compound; system; functional; remark; ¹⁷O quadrupolar coupling constant C_Q [MHz]
InGaZnO₄ quenched into the amorphous state at 3 K ps⁻¹; "O atom (bonded to 1 In and 2 Ga; 2.98 Å from the defect) at an O vacancy (charge +2; the missing O was bonded to 1 In, 1 Ga and 2 Zn; nearest metals Zn at 2.1 Å, In at 2.2 Å, Zn at 2.3 Å, Ga at 2.6 Å and Ga at 3.6 Å)"; HSE06 on r2SCAN geometries; "such values missed their lab check; a learned potential made the glass; includes a lasting rearrangement of the glass"; 6.13